Calculations on a S<sub>Cl</sub> center (12-fold site) in Ba<sub>2</sub>SrCl<sub>6</sub> [P-62m, hexagonal] (2.78% S) with TASK yield a net magnetic moment of the simulation cell (spin only) of 1 Bohr magnetons and a maximum spin magnetic moment on a single atom of 0.468 Bohr magnetons. Calculations on a neutral H interstitial in CaMg8Cu4 [C2/m] (26-atom cell, from the pure elements) with TM (remark: doubtful: it includes the strain energy of another functional's geometry) yield a formation enthalpy of -0.4 eV. With r2SCAN+D3(BJ)-ATM, we obtain for the MoPd<sub>4</sub> (10-11) surface [R-3m, rhombohedral] (9.5 Å film) a surface energy γ of 2.2 J/m². Calculations on Ta2MoCo8Ni [P3m1] with PBEsol+DMFT yield a maximum PM-phase persistent d-shell moment of 0.616 Bohr magnetons and a maximum instantaneous local moment of a d shell of 1.794 Bohr magnetons. When SnO2 (P42/mnm) is measured, the band gap is 3.5 eV (rutile). With HSE06, we obtain for tetragonal rutile SnO<sub>2</sub> a theoretical E<sub>gap</sub> of 2.9 eV. Calculations on a V<sub>Rb</sub><sup>0</sup> center in RbKAuSb [P2<sub>1</sub>/m, monoclinic] (32-atom cell) with HSE06 (remark: doubtful: the result may have an error that comes from the set-up or the analysis) yield a maximum spin magnetic moment on a single atom of 0.106 Bohr magnetons. Calculations on the (100) surface of SrCoSi [P4/nmm] (9.7 Å film) with PBEsol yield a work function Φ of 3.1 eV. Calculations on the (110) surface of Zr2TaFe [P4mm] (4.4 Å film) with r²SCAN yield a work function Φ of 4.1 eV. Calculations on MgZnSe<sub>2</sub> [Pmc2<sub>1</sub>, orthorhombic] with r2SCAN+D3(BJ)+SOC yield a conduction-band effective mass of 0.18 m_e. Calculations on MgCu<sub>2</sub>SiSe<sub>3</sub>Te [Cm, monoclinic] with PET-OMat-S (machine-learned potential) yield a volume per atom of 24 Å^3/atom. Calculations on a Se<sub>N</sub> center (site 3 of 3) in Mg<sub>2</sub>LaNbN<sub>4</sub> [Pmn2<sub>1</sub>, orthorhombic] (1 in 16) with r2SCAN+D3(BJ) yield a net magnetic moment of the simulation cell (spin only) of 1 Bohr magnetons and a maximum spin magnetic moment on a single atom of 0.240 Bohr magnetons. Calculations on the (11-20) surface of GaBAs2 [P3m1] (11.0 Å film) with HSE06 yield a surface energy γ of 0.4 J/m².